DFT results

dissociation step *Mo(C₆H₆)₂ → *Mo(C₆H₆) + *C₆H₆ on the (321) facet of Mo; harmonic transition-state theory on rev-vdW-DF2 (remark: this method missed its lab check on barriers; DFT didn't follow the whole path); log10 of the forward rate constant in s⁻¹ (200 °C) 10.7; log10 of the forward rate constant in s⁻¹ (300 °C) 10.9; log10 of the forward rate constant in s⁻¹ (400 °C) 11.1; log10 of the backward rate constant in s⁻¹ (300 °C, per site at unit coverages) 0.6; log10 of the reaction probability per collision from the gas (300 °C) 0.0
cyclo[C(CHCH)CHCHCHCHCH](ads) + O(ads) → cyclo[C(CHC)CHCHCHCHCH](ads) + OH(ads) on Ru(101̄1); harmonic transition-state theory on RPBE//rev-vdW-DF2; log10 of the forward rate constant in s⁻¹ (200 °C, per site at unit coverages) -0.3; log10 of the forward rate constant in s⁻¹ (300 °C, per site at unit coverages) 2.1; log10 of the forward rate constant in s⁻¹ (400 °C, per site at unit coverages) 3.7; log10 of the backward rate constant in s⁻¹ (300 °C, per site at unit coverages) 4.2